Simulation summary

- InNaI$_4$(010) surface (space group P2$_1$/c), 2 I (out of 3 I) termination above I, In, I (out of 3 I) and 2 Na, from the bulk band edges: r2SCAN+rVV10 ionization energy 6.8 eV
- half-Heusler PdYSb(110) surface, PdYSb termination above PdYSb, from the bulk band edges: HSE06 ionization energy 3.6 eV
- wurtzite-derived Mg$_2$PN$_3$(100) surface, Mg termination above N, from the bulk band edges: HSE06 ionization energy 4.3 eV
- Sr2ZnF6 (space group Cmce), (011) surface, ending in ZnF2 (out of Zn2F6) over half a plane of Sr, 3 F, half a plane of Sr and Zn2F6, from the bulk band edges: HSE06 ionization energy 8.0 eV
- (100)-oriented BaCaO₇V₂ surface (space group Pnma), top layer O, then Ba, from the bulk band edges: HSE06 ionization energy 7.5 eV
- Sr6Mg7H26 (space group C2/m), (001) surface, ending in 2 H over 2 Mg, from the bulk band edges: HSE06 ionization energy 5.8 eV
- BiMg$_2$O$_6$P(110) surface (space group Cmcm), MgO termination above 2 O, from the bulk band edges: r²SCAN ionization energy 6.8 eV
- C₂₁H₁₃CdNO₄(100) surface (space group P-1), outermost layer H (out of C₂H), subsurface 2 C (out of C₂H) and C₂OH, from the bulk band edges: HSE06 ionization energy 6.6 eV
- La$_5$O$_2$NS$_4$(201) surface (space group C2/m), S termination above O, from the bulk band edges: HSE06 ionization energy 5.4 eV
- NbBi$_3$O$_7$(001) surface (space group C222$_1$), O termination above O and BiNb, from the bulk band edges: HSE06 ionization energy 6.3 eV
- TiCsF$_4$(100) surface (space group P4/nmm), half a plane of CsF termination above F, from the bulk band edges: HSE06 ionization energy 4.3 eV
- YTaO4 (space group P21/c), (001) surface, ending in O over O and YTa, from the bulk band edges: HSE06 ionization energy 7.3 eV